Calculated properties

Li2FeAlO4 (Pc, monoclinic) by r2SCAN+U shifted to the HSE06 gap => onset of direct absorption at 1 per μm 4.87 eV, calculated onset above band gap 0.08 eV, onset of direct absorption at 10 per μm 5.26 eV, direct absorption at 589 nm 0.00 per μm, efficiency of an ideal solar cell 0.5 μm thick by direct absorption 0.0 %
Rb2Li2CeO4 (C2/m) by r2SCAN shifted to the HSE06 gap => onset of direct absorption at 1 per μm 4.49 eV, calculated onset above band gap 0.24 eV, onset of direct absorption at 10 per μm 4.71 eV, direct absorption at 589 nm 0.00 per μm, efficiency of an ideal solar cell 0.5 μm thick by direct absorption 0.0 %
NaZnMoO4(OH) (Pnma, orthorhombic) by r2SCAN shifted to the HSE06 gap => onset of direct absorption at 1 per μm 4.95 eV, calculated onset above band gap 0.24 eV, onset of direct absorption at 10 per μm 5.26 eV, direct absorption at 589 nm 0.00 per μm, efficiency of an ideal solar cell 0.5 μm thick by direct absorption 0.0 %
Ho3CuGeS7 (P63, hexagonal) by r2SCAN shifted to the HSE06 gap (remark: 4f levels left out) => onset of direct absorption at 1 per μm 3.09 eV, calculated onset above band gap 0.28 eV, onset of direct absorption at 10 per μm 3.58 eV, direct absorption at 589 nm 0.00 per μm, efficiency of an ideal solar cell 0.5 μm thick by direct absorption 3.6 %
Fr2SrF4 (I4/mmm, tetragonal) by r2SCAN shifted to the HSE06 gap => onset of direct absorption at 1 per μm 7.31 eV, calculated onset above band gap 0.26 eV, onset of direct absorption at 10 per μm 8.51 eV, direct absorption at 589 nm 0.00 per μm, efficiency of an ideal solar cell 0.5 μm thick by direct absorption 0.0 %
Na3In3TcO8 (R-3m, rhombohedral) by r2SCAN shifted to the HSE06 gap => onset of direct absorption at 1 per μm 3.32 eV, calculated onset above band gap 0.39 eV, onset of direct absorption at 10 per μm 4.92 eV, direct absorption at 589 nm 0.00 per μm, efficiency of an ideal solar cell 0.5 μm thick by direct absorption 2.2 %
CsRbZrCl6 (P-31c) by r2SCAN+rVV10 shifted to the HSE06 gap => onset of direct absorption at 1 per μm 5.09 eV, calculated onset above band gap 0.01 eV, onset of direct absorption at 10 per μm 5.13 eV, direct absorption at 589 nm 0.00 per μm, efficiency of an ideal solar cell 0.5 μm thick by direct absorption 0.0 %
RbBiBe2Cl8 (R-3) by r2SCAN+rVV10 shifted to the HSE06 gap => onset of direct absorption at 1 per μm 4.59 eV, calculated onset above band gap 0.05 eV, onset of direct absorption at 10 per μm 4.63 eV, direct absorption at 589 nm 0.00 per μm, efficiency of an ideal solar cell 0.5 μm thick by direct absorption 0.0 %
trigonal LiNbO3 by r2SCAN shifted to the HSE06 gap => onset of direct absorption at 1 per μm 5.10 eV, calculated onset above band gap 0.07 eV, onset of direct absorption at 10 per μm 5.30 eV, direct absorption at 589 nm 0.00 per μm, efficiency of an ideal solar cell 0.5 μm thick by direct absorption 0.0 %
CaGdO(BO3) (Pnma, orthorhombic) by r2SCAN shifted to the HSE06 gap => onset of direct absorption at 1 per μm 6.10 eV, calculated onset above band gap 0.28 eV, onset of direct absorption at 10 per μm 6.60 eV, direct absorption at 589 nm 0.00 per μm, efficiency of an ideal solar cell 0.5 μm thick by direct absorption 0.0 %
Na2AuF8 (C2/m, monoclinic) by r2SCAN shifted to the HSE06 gap => onset of direct absorption at 1 per μm 4.12 eV, calculated onset above band gap 0.65 eV, onset of direct absorption at 10 per μm 4.59 eV, direct absorption at 589 nm 0.00 per μm, efficiency of an ideal solar cell 0.5 μm thick by direct absorption 0.2 %
CaN2Br2 (C2/m, monoclinic) by r2SCAN+rVV10 shifted to the HSE06 gap => onset of direct absorption at 1 per μm 6.62 eV, calculated onset above band gap 0.32 eV, onset of direct absorption at 10 per μm 6.72 eV, direct absorption at 589 nm 0.00 per μm, efficiency of an ideal solar cell 0.5 μm thick by direct absorption 0.0 %
Cs3RbMn2Cl8 (P-3m1, trigonal) by r2SCAN+U+rVV10 shifted to the HSE06 gap => onset of direct absorption at 1 per μm 5.51 eV, calculated onset above band gap 0.20 eV, onset of direct absorption at 10 per μm 6.80 eV, direct absorption at 589 nm 0.00 per μm, efficiency of an ideal solar cell 0.5 μm thick by direct absorption 0.0 %
C22H20F12HgN4P2 (P-1, triclinic) by r2SCAN+rVV10 shifted to the HSE06 gap => onset of direct absorption at 1 per μm 5.07 eV, calculated onset above band gap 0.32 eV, onset of direct absorption at 10 per μm 5.12 eV, direct absorption at 589 nm 0.00 per μm, efficiency of an ideal solar cell 0.5 μm thick by direct absorption 0.0 %
NaMgMnBr5 (C2/c) by r2SCAN+U+rVV10 shifted to the HSE06 gap => onset of direct absorption at 1 per μm 4.80 eV, calculated onset above band gap 0.10 eV, onset of direct absorption at 10 per μm 5.29 eV, direct absorption at 589 nm 0.00 per μm, efficiency of an ideal solar cell 0.5 μm thick by direct absorption 0.0 %
SrGeO3 (P21/c, monoclinic) by r2SCAN shifted to the HSE06 gap => onset of direct absorption at 1 per μm 5.27 eV, calculated onset above band gap 0.08 eV, onset of direct absorption at 10 per μm 6.11 eV, direct absorption at 589 nm 0.00 per μm, efficiency of an ideal solar cell 0.5 μm thick by direct absorption 0.0 %
TlPbAlF6 (Imma, orthorhombic) by r2SCAN shifted to the HSE06 gap + spin-orbit coupling => onset of direct absorption at 1 per μm 5.33 eV, calculated onset above band gap 0.09 eV, onset of direct absorption at 10 per μm 5.69 eV, direct absorption at 589 nm 0.00 per μm, efficiency of an ideal solar cell 0.5 μm thick by direct absorption 0.0 %
Na2LiTiF6 (P21/c, monoclinic) by r2SCAN+U shifted to the HSE06 gap => onset of direct absorption at 1 per μm 8.02 eV, calculated onset above band gap 4.68 eV, onset of direct absorption at 10 per μm 8.10 eV, direct absorption at 589 nm 0.00 per μm, efficiency of an ideal solar cell 0.5 μm thick by direct absorption 0.2 %
BaCoIO6 (P312, trigonal) by r2SCAN shifted to the HSE06 gap => onset of direct absorption at 1 per μm 4.35 eV, calculated onset above band gap 0.21 eV, onset of direct absorption at 10 per μm 4.55 eV, direct absorption at 589 nm 0.00 per μm, efficiency of an ideal solar cell 0.5 μm thick by direct absorption 0.0 %
Mg2CdZnS4 (I-42m) by r2SCAN shifted to the HSE06 gap => onset of direct absorption at 1 per μm 3.49 eV, calculated onset above band gap 0.03 eV, onset of direct absorption at 10 per μm 4.49 eV, direct absorption at 589 nm 0.00 per μm, efficiency of an ideal solar cell 0.5 μm thick by direct absorption 1.3 %
NaCa2YBr8 (P2/m) by r2SCAN+rVV10 shifted to the HSE06 gap => onset of direct absorption at 1 per μm 5.33 eV, calculated onset above band gap 0.11 eV, onset of direct absorption at 10 per μm 5.53 eV, direct absorption at 589 nm 0.00 per μm, efficiency of an ideal solar cell 0.5 μm thick by direct absorption 0.0 %
KLiMn(CO3)(PO4) (P21, monoclinic) by r2SCAN+U shifted to the HSE06 gap => onset of direct absorption at 1 per μm 3.71 eV, calculated onset above band gap 0.13 eV, onset of direct absorption at 10 per μm 3.91 eV, direct absorption at 589 nm 0.00 per μm, efficiency of an ideal solar cell 0.5 μm thick by direct absorption 0.5 %
K2Sb4O11 (C2/m) by r2SCAN shifted to the HSE06 gap => onset of direct absorption at 1 per μm 4.39 eV, calculated onset above band gap 0.50 eV, onset of direct absorption at 10 per μm 5.12 eV, direct absorption at 589 nm 0.00 per μm, efficiency of an ideal solar cell 0.5 μm thick by direct absorption 0.0 %
CsRbV2O6 (C2/c, monoclinic) by r2SCAN shifted to the HSE06 gap => onset of direct absorption at 1 per μm 4.59 eV, calculated onset above band gap 0.09 eV, onset of direct absorption at 10 per μm 5.11 eV, direct absorption at 589 nm 0.00 per μm, efficiency of an ideal solar cell 0.5 μm thick by direct absorption 0.0 %
KFeAlH6 (P312, trigonal) by r2SCAN shifted to the HSE06 gap => onset of direct absorption at 1 per μm 3.76 eV, calculated onset above band gap 0.21 eV, onset of direct absorption at 10 per μm 4.13 eV, direct absorption at 589 nm 0.00 per μm, efficiency of an ideal solar cell 0.5 μm thick by direct absorption 0.5 %
Cs2PaCl6 (P-3m1, trigonal) by r2SCAN+rVV10 shifted to the HSE06 gap => onset of direct absorption at 1 per μm 4.63 eV, calculated onset above band gap 1.24 eV, onset of direct absorption at 10 per μm 6.68 eV, direct absorption at 589 nm 0.00 per μm, efficiency of an ideal solar cell 0.5 μm thick by direct absorption 0.1 %
NaC2N3 (P21/c) by r2SCAN shifted to the HSE06 gap => onset of direct absorption at 1 per μm 4.80 eV, calculated onset above band gap 0.02 eV, onset of direct absorption at 10 per μm 5.05 eV, direct absorption at 589 nm 0.00 per μm, efficiency of an ideal solar cell 0.5 μm thick by direct absorption 0.0 %
C28H28Br2Cd2N4O10 (P-1, triclinic) by r2SCAN+rVV10 shifted to the HSE06 gap => onset of direct absorption at 1 per μm 4.14 eV, calculated onset above band gap 0.22 eV, onset of direct absorption at 10 per μm 4.67 eV, direct absorption at 589 nm 0.00 per μm, efficiency of an ideal solar cell 0.5 μm thick by direct absorption 0.0 %
SrLaGa3O7 (Cmm2, orthorhombic) by r2SCAN shifted to the HSE06 gap => onset of direct absorption at 1 per μm 5.10 eV, calculated onset above band gap 0.05 eV, onset of direct absorption at 10 per μm 5.89 eV, direct absorption at 589 nm 0.00 per μm, efficiency of an ideal solar cell 0.5 μm thick by direct absorption 0.0 %
Na3Mg2TaO6 (C2/m, monoclinic) by r2SCAN shifted to the HSE06 gap => onset of direct absorption at 1 per μm 6.19 eV, calculated onset above band gap 0.10 eV, onset of direct absorption at 10 per μm 6.45 eV, direct absorption at 589 nm 0.00 per μm, efficiency of an ideal solar cell 0.5 μm thick by direct absorption 0.0 %
scheelite-type LiBiF4 by r2SCAN shifted to the HSE06 gap => onset of direct absorption at 1 per μm 6.53 eV, calculated onset above band gap 0.26 eV, onset of direct absorption at 10 per μm 6.85 eV, direct absorption at 589 nm 0.00 per μm, efficiency of an ideal solar cell 0.5 μm thick by direct absorption 0.0 %
K3Dy2YO6 (C2/m) by r2SCAN shifted to the HSE06 gap (remark: 4f levels left out) => onset of direct absorption at 1 per μm 5.78 eV, calculated onset above band gap 0.22 eV, onset of direct absorption at 10 per μm 5.92 eV, direct absorption at 589 nm 0.00 per μm, efficiency of an ideal solar cell 0.5 μm thick by direct absorption 0.0 %